Simulation summary

compound, system, method, remark, Fermi contact coupling A_iso of ¹⁷O [MHz], smallest-magnitude principal value of the ¹⁷O hyperfine tensor [MHz], intermediate-magnitude principal component of the oxygen-17 hyperfine interaction [MHz], largest-magnitude principal value of the ¹⁷O hyperfine tensor [MHz]
amorphous InGaZnO4 of low density (5.24 g/cm³), "O atom (neighbours Zn at 1.92 Å (which has 3 O), In at 2.12 Å (5 O), In at 2.22 Å (5 O), In at 2.33 Å (6 O); 2.38 Å from the defect) at an O vacancy holding two H (charge +1; as two H on metals; the missing O was bonded to 2 In and 2 Zn; nearest metals In at 2.0 Å, In at 2.2 Å, Zn at 2.2 Å, Zn at 2.3 Å and Ga at 3.4 Å)", LAK on r2SCAN geometries, a learned potential made the glass; this form is never the stable one in HSE06, -40.9, -18.8, -19.2, -84.8
amorphous Ga2O3, "O atom (neighbours Ga at 1.90 Å (which has 4 O), Ga at 1.92 Å (4 O), Ga at 1.97 Å (5 O); 2.55 Å from the defect) at an O vacancy (charge +1; the missing O was bonded to 3 Ga; nearest metals Ga at 1.7 Å, Ga at 1.9 Å, Ga at 2.1 Å, Ga at 3.0 Å and Ga at 3.5 Å)", HSE06 on r2SCAN geometries, not checked against measurements; a learned potential made the glass; this form is never the stable one in HSE06, -86.0, -77.0, -78.0, -103
amorphous InZnO_x (In/Zn = 1/5), "O atom (neighbours Zn at 1.92 Å (which has 3 O), Zn at 1.95 Å (4 O), Zn at 1.97 Å (4 O), Zn at 2.11 Å (4 O); 3.3 Å from the defect) at an O vacancy holding one H (charge 0; as H on metal; the missing O was bonded to 2 In and 1 Zn; nearest metals In at 2.3 Å, Zn at 2.5 Å, Zn at 2.6 Å, In at 2.7 Å and In at 2.8 Å)", LAK on r2SCAN geometries, not checked against measurements; a learned potential made the glass; the structure isn't a minimum in HSE06; this form is never the stable one in HSE06, -29.8, -20.5, -20.9, -48.0
amorphous InGaZnO_x (In/Ga/Zn molar ratio 1/4/1), "O atom (neighbours Ga at 1.93 Å (which has 5 O), Ga at 1.96 Å (3 O), In at 2.19 Å (5 O); 2.74 Å from the defect) at an O vacancy holding two H (charge +1; as H2; the missing O was bonded to 3 Ga; nearest metals Ga at 1.9 Å, Ga at 2.4 Å, Ga at 2.8 Å, Ga at 3.0 Å and Ga at 3.2 Å)", DFT-r2SCAN, not checked against measurements; a learned potential made the glass; this form is never the stable one in HSE06, -68.9, -59.1, -59.4, -88.3
amorphous In-Ga-Zn oxide (In:Ga:Zn = 5:1:6), "O atom (neighbours Zn at 2.00 Å (which has 5 O), Zn at 2.00 Å (4 O), Zn at 2.07 Å (4 O), In at 2.12 Å (3 O); 4.07 Å from the defect) at an O vacancy holding one H (charge 0; as H on metal; the missing O was bonded to 2 In and 2 Zn; nearest metals Zn at 1.9 Å, Zn at 2.1 Å, In at 2.1 Å, In at 2.3 Å and In at 3.7 Å)", HSE06 on r2SCAN geometries, not checked against measurements; a learned potential made the glass; this form is never the stable one in HSE06, -17.8, -4.6, -4.6, -44.3
amorphous InGaZnO_x (In/Ga/Zn molar ratio 1/3/2), "O atom (neighbours Ga at 1.83 Å (which has 4 O), Zn at 1.93 Å (4 O), Zn at 1.96 Å (4 O); 2.37 Å from the defect) at interstitial H (charge 0; as H on metal; nearest metals Zn at 1.8 Å, Ga at 1.9 Å, Ga at 2.8 Å, Ga at 2.8 Å and Zn at 3.1 Å)", HSE06 on r2SCAN geometries, a learned potential made the glass; this form is never the stable one in HSE06, -22.0, 17.0, 17.0, -98.0
amorphous InGaZnO_x (In/Ga/Zn molar ratio 3/1/2), "O atom (neighbours Zn at 1.98 Å (which has 4 O), Zn at 1.99 Å (4 O), In at 2.12 Å (5 O), In at 2.20 Å (4 O); 2.84 Å from the defect) at an O vacancy (charge +1; the missing O was bonded to 4 In; nearest metals In at 1.9 Å, In at 2.2 Å, In at 2.3 Å, In at 2.4 Å and Ga at 3.4 Å)", LAK on r2SCAN geometries, not checked against measurements; a learned potential made the glass; it may ionize in a larger cell, -92.0, -76.0, -77.0, -124
amorphous In-Ga oxide (In:Ga = 1:2), "O atom (neighbours Ga at 1.84 Å (which has 5 O), Ga at 1.87 Å (5 O), In at 2.19 Å (6 O); H at 2.29 Å; 2.29 Å from the defect) at interstitial H (charge 0; as H on metal; nearest metals Ga at 2.0 Å, Ga at 2.7 Å, Ga at 2.8 Å, Ga at 3.0 Å and Ga at 3.1 Å)", DFT-r2SCAN, a learned potential made the glass; this form is never the stable one in HSE06, -19.7, -10.9, -11.0, -37.2
amorphous In-Zn oxide (In:Zn = 1:2), "O atom (neighbours Zn at 1.97 Å (which has 4 O), Zn at 2.02 Å (4 O), In at 2.17 Å (4 O), In at 2.34 Å (6 O); 2.89 Å from the defect) at an O vacancy (charge +1; the missing O was bonded to 2 In and 2 Zn; nearest metals In at 2.0 Å, Zn at 2.3 Å, Zn at 2.5 Å, In at 2.7 Å and Zn at 3.2 Å)", LAK on r2SCAN geometries, not checked against measurements; a learned potential made the glass; it may ionize in a larger cell; this form is never the stable one in HSE06, -65.2, -54.1, -54.3, -87.4
amorphous GaZnO_x (Ga/Zn = 1/2), "O atom (neighbours Zn at 1.95 Å (which has 3 O), Zn at 1.97 Å (4 O), Zn at 2.07 Å (4 O), Zn at 2.09 Å (4 O); 2.71 Å from the defect) at interstitial H (charge 0; as H on metal; nearest metals Zn at 1.7 Å, Zn at 1.9 Å, Ga at 2.9 Å, Zn at 3.6 Å and Ga at 3.7 Å)", DFT-r2SCAN, a learned potential made the glass; the structure isn't a minimum in HSE06; this form is never the stable one in HSE06, -28.6, -8.2, -8.5, -69.1
amorphous GaZnO_x (Ga/Zn = 1/1), "O atom (neighbours Ga at 1.83 Å (which has 4 O), Zn at 2.07 Å (4 O), Zn at 2.07 Å (4 O), Zn at 2.08 Å (3 O); 3.25 Å from the defect) at an O vacancy (charge +1; the missing O was bonded to 2 Ga and 1 Zn; nearest metals Ga at 1.5 Å, Ga at 2.0 Å, Zn at 2.1 Å, Ga at 3.3 Å and Ga at 3.4 Å)", HSE06 on r2SCAN geometries, not checked against measurements; a learned potential made the glass; this form is never the stable one in HSE06, -33.6, -23.7, -23.8, -53.4
amorphous In-Ga-Zn oxide (In:Ga:Zn = 1:1:2), "O atom (neighbours Ga at 1.81 Å (which has 3 O), In at 2.10 Å (6 O), In at 2.25 Å (6 O); 2.85 Å from the defect) at an O vacancy (charge +1; the missing O was bonded to 1 Ga and 3 Zn; nearest metals Ga at 1.8 Å, Zn at 2.1 Å, Zn at 2.2 Å, Zn at 2.2 Å and In at 2.9 Å)", HSE06 on r2SCAN geometries, not checked against measurements; a learned potential made the glass; it may ionize in a larger cell; this form is never the stable one in HSE06, -46.7, -34.6, -35.5, -70.1
amorphous InGaO_x (In/Ga = 1/5), "O atom (neighbours Ga at 1.89 Å (which has 5 O), Ga at 1.96 Å (4 O), Ga at 2.02 Å (4 O), In at 2.58 Å (5 O); H at 2.29 Å; 1.7 Å from the defect) at an O vacancy holding one H (charge 0; as H on metal; the missing O was bonded to 3 Ga; nearest metals Ga at 1.7 Å, Ga at 1.8 Å, Ga at 2.2 Å, Ga at 3.4 Å and Ga at 3.5 Å)", HSE06 on r2SCAN geometries, not checked against measurements; a learned potential made the glass; it may ionize in a larger cell; this form is never the stable one in HSE06, -135, -117, -118, -168
amorphous InGaZnO_x (In/Ga/Zn molar ratio 4/1/1), "O atom (neighbours Zn at 2.05 Å (which has 4 O), Zn at 2.08 Å (4 O), In at 2.17 Å (3 O), In at 2.22 Å (6 O); 3.12 Å from the defect) at an O vacancy (charge +1; the missing O was bonded to 2 In and 1 Ga; nearest metals In at 1.5 Å, Ga at 2.6 Å, In at 2.7 Å, Zn at 3.2 Å and In at 4.7 Å)", HSE06 on r2SCAN geometries, not checked against measurements; a learned potential made the glass; this form is never the stable one in HSE06, -51.7, -39.5, -40.1, -75.4
amorphous InGaZnO_x (In/Ga/Zn molar ratio 2/1/1), "O atom (neighbours Ga at 1.86 Å (which has 5 O), Ga at 1.93 Å (5 O), In at 2.16 Å (4 O); 3.34 Å from the defect) at an O vacancy (charge +1; the missing O was bonded to 2 In and 1 Ga; nearest metals In at 1.9 Å, Ga at 2.2 Å, In at 2.2 Å, Zn at 3.8 Å and In at 3.9 Å)", HSE06 on r2SCAN geometries, not checked against measurements; a learned potential made the glass; this form is never the stable one in HSE06, -21.7, -12.5, -12.7, -40.0
amorphous GaZnO_x (Ga/Zn = 1/5), "O atom (neighbours Ga at 1.91 Å (which has 3 O), Zn at 2.02 Å (4 O), Zn at 2.03 Å (4 O), Zn at 2.05 Å (4 O); 3.2 Å from the defect) at an O vacancy (charge +1; the missing O was bonded to 2 Ga and 1 Zn; nearest metals Ga at 1.6 Å, Zn at 1.8 Å, Ga at 2.1 Å, Zn at 3.4 Å and Zn at 3.4 Å)", LAK on r2SCAN geometries, not checked against measurements; a learned potential made the glass; this form is never the stable one in HSE06, -42.3, -31.0, -31.2, -64.7
amorphous InGaZnO_x (In/Ga/Zn molar ratio 10/1/1), "O atom (neighbours In at 2.22 Å (which has 4 O), In at 2.23 Å (5 O), In at 2.28 Å (5 O), In at 2.48 Å (6 O); 2.76 Å from the defect) at an O vacancy holding one H (charge 0; as H on metal; the missing O was bonded to 4 In; nearest metals In at 1.9 Å, In at 2.3 Å, Zn at 2.6 Å, In at 2.8 Å and In at 2.9 Å)", LAK on r2SCAN geometries, not checked against measurements; a learned potential made the glass; it may ionize in a larger cell; this form is never the stable one in HSE06, -54.9, -40.5, -40.5, -83.7
amorphous In-Ga-Zn oxide (In:Ga:Zn = 1:3:6), "O atom (neighbours Ga at 1.82 Å (which has 4 O), Zn at 1.89 Å (4 O), Zn at 1.92 Å (4 O); 3.0 Å from the defect) at an O vacancy (charge +1; the missing O was bonded to 1 Ga and 2 Zn; nearest metals Zn at 1.8 Å, Ga at 1.8 Å, Ga at 2.8 Å, Zn at 2.9 Å and Zn at 3.4 Å)", LAK on r2SCAN geometries, not checked against measurements; a learned potential made the glass; it may ionize in a larger cell; this form is never the stable one in HSE06, -27.1, -19.5, -19.6, -42.2
amorphous In-Zn oxide (In:Zn = 1:1), "O atom (neighbours Zn at 1.98 Å (which has 4 O), Zn at 2.02 Å (3 O), Zn at 2.02 Å (4 O), In at 2.17 Å (6 O); 2.92 Å from the defect) at an O vacancy (charge +1; the missing O was bonded to 1 In and 2 Zn; nearest metals Zn at 1.7 Å, Zn at 2.0 Å, In at 2.4 Å, In at 3.4 Å and Zn at 3.6 Å)", LAK on r2SCAN geometries, not checked against measurements; a learned potential made the glass; the structure isn't a minimum in HSE06; it may ionize in a larger cell; this form is never the stable one in HSE06, -29.7, -23.7, -23.9, -41.5
amorphous GaZnO_x (Ga/Zn = 2/1), "O atom (neighbours Ga at 1.87 Å (which has 5 O), Ga at 1.92 Å (5 O), Zn at 1.93 Å (3 O); 1.81 Å from the defect) at an O vacancy holding one H (charge 0; as H on metal; the missing O was bonded to 2 Ga and 1 Zn; nearest metals Ga at 1.9 Å, Ga at 2.0 Å, Zn at 2.1 Å, Ga at 2.6 Å and Zn at 3.1 Å)", DFT-r2SCAN, not checked against measurements; a learned potential made the glass; this form is never the stable one in HSE06, -75.0, -58.0, -58.0, -111
amorphous InGaZnO_x (In/Ga/Zn molar ratio 1/2/1), "O atom (neighbours Ga at 1.81 Å (which has 3 O), Zn at 1.98 Å (4 O), In at 2.12 Å (5 O); 2.99 Å from the defect) at an O vacancy (charge +1; the missing O was bonded to 1 In, 2 Ga and 1 Zn; nearest metals Ga at 1.8 Å, In at 1.9 Å, Ga at 2.1 Å, Zn at 2.5 Å and Zn at 3.5 Å)", HSE06 on r2SCAN geometries, not checked against measurements; a learned potential made the glass; this form is never the stable one in HSE06, -35.5, -21.9, -22.3, -62.4
amorphous In-Ga-Zn oxide (In:Ga:Zn = 3:1:1), "O atom (neighbours Zn at 1.95 Å (which has 4 O), Zn at 1.98 Å (3 O), Zn at 2.03 Å (4 O), Zn at 2.11 Å (4 O); 2.7 Å from the defect) at an O vacancy holding two H (charge +1; as two H on metals; the missing O was bonded to 1 In and 3 Zn; nearest metals Zn at 2.0 Å, Zn at 2.1 Å, In at 2.2 Å, Zn at 2.8 Å and Zn at 3.3 Å)", DFT-r2SCAN, a learned potential made the glass; the structure isn't a minimum in HSE06; this form is never the stable one in HSE06, -13.0, 2.2, 2.2, -43.5
amorphous InGaZnO_x (In/Ga/Zn molar ratio 2/1/3), "O atom (neighbours Zn at 1.94 Å (which has 4 O), Zn at 1.98 Å (4 O), Zn at 1.98 Å (4 O), Zn at 2.07 Å (4 O); 2.52 Å from the defect) at interstitial H (charge 0; as H on metal; nearest metals Zn at 1.7 Å, Zn at 1.8 Å, Zn at 2.1 Å, Zn at 3.5 Å and Ga at 3.5 Å)", LAK on r2SCAN geometries, a learned potential made the glass; the structure isn't a minimum in HSE06; this form is never the stable one in HSE06, -22.1, -0.1, 0.2, -66.4
amorphous Ga-Zn oxide (Ga:Zn = 5:1), "O atom (neighbours Ga at 1.87 Å (which has 5 O), Zn at 1.87 Å (4 O), Ga at 1.88 Å (3 O); 3.17 Å from the defect) at an O vacancy (charge +1; the missing O was bonded to 3 Ga; nearest metals Ga at 2.0 Å, Ga at 2.4 Å, Ga at 2.5 Å, Ga at 3.1 Å and Zn at 3.5 Å)", HSE06 on r2SCAN geometries, not checked against measurements; a learned potential made the glass; this form is never the stable one in HSE06, -62.6, -48.4, -49.1, -90.4